Task: estimate the DFT-PBEsol result for FeCo2Ni (space group Pmm2).
Answer: cell volume per atom 10.5 Å³/atom

Task: estimate the DFT-r2SCAN result for the (100) surface of NbWMoSi6 (space group Fmm2) (4.6 Å film) (remark: doubtful: it includes the strain energy of another functional's geometry).
Answer: surface formation energy 2.14 J m-2

Task: estimate the MACE-MPA-0 (machine-learned potential) result for neutral interstitial arsenic in Al4Sb3As (space group P-43m) (32-atom cell, from the pure elements).
Answer: formation enthalpy 1.90 eV

Task: estimate the AM05 result for the (110) face of C-type Lu2Si2O7 (10.6 Å film) (remark: doubtful: it includes the strain energy of another functional's geometry).
Answer: surface formation energy 1.10 J m-2